Computed values

formula, space group, method, result, observed
C6H5Cl2NaO4S, P21/c, r2SCAN+rVV10, in-plane electron effective mass 3.5 m₀; electron density-of-states effective mass 7.8 m₀; conduction-band effective DOS at 300 K 5.4e+20 cm^-3; CB1–CB2 separation 0.00 eV; effective mass of a hole (m*h) 11 m₀; mh* (∥ layers) 7.3 m₀, -
MnSnS4, "P2/m, no. 10", r2SCAN+rVV10, in-plane electron effective mass 0.57 m₀; electron density-of-states effective mass 0.82 m₀; conduction-band effective DOS at 300 K 1.9e+19 cm^-3; splitting between the lowest CB and the next like-spin CB 0.30 eV; effective mass of a hole (m*h) 1.0 m₀; mh* (∥ layers) 4.6 m₀, -
ZnGaCl4, "P-1, no. 2", r2SCAN+rVV10, in-plane electron effective mass 0.72 m₀; electron density-of-states effective mass 1.8 m₀; conduction-band effective DOS at 300 K 5.8e+19 cm^-3; CB1–CB2 separation 0.29 eV; effective mass of a hole (m*h) 6.4 m₀; mh* (∥ layers) 8.1 m₀, -
ordered In0.5Ga0.5F2, "C2/c, no. 15", r2SCAN+rVV10, in-plane electron effective mass 0.60 m₀; electron density-of-states effective mass 0.92 m₀; conduction-band effective DOS at 300 K 2.2e+19 cm^-3; CB1–CB2 separation 1.38 eV; effective mass of a hole (m*h) 2.3 m₀; mh* (∥ layers) 2.6 m₀, -
CrCl2F, "Immm, no. 71", r2SCAN+U+rVV10, in-plane electron effective mass 1.6 m₀; electron density-of-states effective mass 6.2 m₀; conduction-band effective DOS at 300 K 3.8e+20 cm^-3; splitting between the lowest CB and the next like-spin CB 0.21 eV; effective mass of a hole (m*h) 2.6 m₀; mh* (∥ layers) 2.2 m₀, -
CdS2O3·2H2O, "P2_1/c, no. 14", r2SCAN+rVV10, in-plane electron effective mass 0.44 m₀; electron density-of-states effective mass 0.47 m₀; conduction-band effective DOS at 300 K 8e+18 cm^-3; CB1–CB2 separation 0.49 eV; effective mass of a hole (m*h) 7.6 m₀; mh* (∥ layers) 5.6 m₀, -
LiTlCl4, C2/m, r2SCAN+rVV10, in-plane electron effective mass 0.49 m₀; electron density-of-states effective mass 0.55 m₀; conduction-band effective DOS at 300 K 1e+19 cm^-3; CB1–CB2 separation 4.06 eV; effective mass of a hole (m*h) 3.6 m₀; mh* (∥ layers) 6.0 m₀, -
MgAtBr, C2/m, r2SCAN+rVV10, in-plane electron effective mass 0.22 m₀; electron density-of-states effective mass 0.22 m₀; conduction-band effective DOS at 300 K 2.6e+18 cm^-3; CB1–CB2 separation 0.63 eV; effective mass of a hole (m*h) 0.76 m₀; mh* (∥ layers) 0.52 m₀, -
MnGeI4, "C2/m, no. 12", r2SCAN+U+rVV10, in-plane electron effective mass 0.33 m₀; electron density-of-states effective mass 0.61 m₀; conduction-band effective DOS at 300 K 1.2e+19 cm^-3; splitting between the lowest CB and the next like-spin CB 0.10 eV; effective mass of a hole (m*h) 0.93 m₀; mh* (∥ layers) 0.81 m₀, -
K(H2SeO3)(HSeO3), "P2_1/c, no. 14", r2SCAN+rVV10, in-plane electron effective mass 2.2 m₀; electron density-of-states effective mass 3.6 m₀; conduction-band effective DOS at 300 K 1.7e+20 cm^-3; CB1–CB2 separation 0.00 eV; effective mass of a hole (m*h) 10 m₀; mh* (∥ layers) 8.3 m₀, -
VO(AsO4), P21/c, DFT-r2SCAN, in-plane electron effective mass 12 m₀; electron density-of-states effective mass 12 m₀; conduction-band effective DOS at 300 K 1.1e+21 cm^-3; CB1–CB2 separation 0.00 eV; effective mass of a hole (m*h) 10 m₀; mh* (∥ layers) 8.6 m₀, -
Cu2As4S3Cl2, "P2_1/m, no. 11", r2SCAN+rVV10, in-plane electron effective mass 1.4 m₀; electron density-of-states effective mass 1.6 m₀; conduction-band effective DOS at 300 K 5.2e+19 cm^-3; CB1–CB2 separation 0.22 eV; effective mass of a hole (m*h) 4.5 m₀; mh* (∥ layers) 3.9 m₀, -
Pm2MnCl8, "C2/m, no. 12", r2SCAN+U+rVV10, in-plane electron effective mass 1.5 m₀; electron density-of-states effective mass 1.6 m₀; conduction-band effective DOS at 300 K 5.3e+19 cm^-3; splitting between the lowest CB and the next like-spin CB 0.07 eV; energy distance to the bottom of the conduction band of opposite spin 0.04 eV; effective mass of a hole (m*h) 10 m₀, -
BaPdCl5, "Immm, no. 71", r2SCAN+rVV10, in-plane electron effective mass 0.090 m₀; electron density-of-states effective mass 2.2 m₀; conduction-band effective DOS at 300 K 8.2e+19 cm^-3; splitting between the lowest CB and the next like-spin CB 0.34 eV; effective mass of a hole (m*h) 0.12 m₀; mh* (∥ layers) 0.079 m₀, -
NaBNH5, Pbca, r2SCAN+rVV10, in-plane electron effective mass 0.73 m₀; electron density-of-states effective mass 0.72 m₀; conduction-band effective DOS at 300 K 1.5e+19 cm^-3; CB1–CB2 separation 0.34 eV; effective mass of a hole (m*h) 5.0 m₀; mh* (∥ layers) 4.2 m₀, -
PbSe, "Cmcm, no. 63", r2SCAN+rVV10, in-plane electron effective mass 0.43 m₀; electron density-of-states effective mass 1.0 m₀; conduction-band effective DOS at 300 K 2.5e+19 cm^-3; CB1–CB2 separation 0.42 eV; effective mass of a hole (m*h) 0.23 m₀; mh* (∥ layers) 0.16 m₀, "PbSe (halite, Fm-3m): hole mass = 0.34 m_e"
C4H14I6N2Pb, "P2_1/c, no. 14", r2SCAN+rVV10, in-plane electron effective mass 0.33 m₀; electron density-of-states effective mass 0.97 m₀; conduction-band effective DOS at 300 K 2.4e+19 cm^-3; CB1–CB2 separation 0.02 eV; effective mass of a hole (m*h) 0.79 m₀; mh* (∥ layers) 0.60 m₀, -
AgPdBr3, "P-1, no. 2", r2SCAN+rVV10, in-plane electron effective mass 4.0 m₀; electron density-of-states effective mass 6.9 m₀; conduction-band effective DOS at 300 K 4.6e+20 cm^-3; CB1–CB2 separation 0.15 eV; effective mass of a hole (m*h) 2.5 m₀; mh* (∥ layers) 2.1 m₀, -
UI3Cl, "C2/m, no. 12", r2SCAN+rVV10, in-plane electron effective mass 2.9 m₀; electron density-of-states effective mass 2.1 m₀; conduction-band effective DOS at 300 K 7.9e+19 cm^-3; splitting between the lowest CB and the next like-spin CB 0.12 eV; energy distance to the bottom of the conduction band of opposite spin 1.04 eV; effective mass of a hole (m*h) 11 m₀, -
Np2H2BrCl3, "Pm, no. 6", r2SCAN+rVV10, in-plane electron effective mass 7.5 m₀; electron density-of-states effective mass 13 m₀; conduction-band effective DOS at 300 K 1.2e+21 cm^-3; splitting between the lowest CB and the next like-spin CB 0.00 eV; energy distance to the bottom of the conduction band of opposite spin 0.01 eV; effective mass of a hole (m*h) 13 m₀, -
V3TeI4Cl3, Cm, r2SCAN+U+rVV10, in-plane electron effective mass 3.0 m₀; electron density-of-states effective mass 3.3 m₀; conduction-band effective DOS at 300 K 1.5e+20 cm^-3; splitting between the lowest CB and the next like-spin CB 0.02 eV; energy distance to the bottom of the conduction band of opposite spin 1.53 eV; effective mass of a hole (m*h) 3.4 m₀, -
SnTaNbO6, "Cm, no. 8", DFT-r2SCAN, in-plane electron effective mass 0.95 m₀; electron density-of-states effective mass 1.7 m₀; conduction-band effective DOS at 300 K 5.5e+19 cm^-3; CB1–CB2 separation 0.56 eV; effective mass of a hole (m*h) 2.7 m₀; mh* (∥ layers) 3.6 m₀, -
Na2Zn3(SeO3)4·2H2O, C2/c, r2SCAN+rVV10, in-plane electron effective mass 5.3 m₀; electron density-of-states effective mass 4.5 m₀; conduction-band effective DOS at 300 K 2.4e+20 cm^-3; CB1–CB2 separation 0.00 eV; effective mass of a hole (m*h) 5.5 m₀; mh* (∥ layers) 7.4 m₀, -
C4H6CaN6O8P2, "P2_1/c, no. 14", r2SCAN+rVV10, in-plane electron effective mass 9.4 m₀; electron density-of-states effective mass 9.3 m₀; conduction-band effective DOS at 300 K 7.2e+20 cm^-3; CB1–CB2 separation 0.00 eV; effective mass of a hole (m*h) 24 m₀; mh* (∥ layers) 22 m₀, -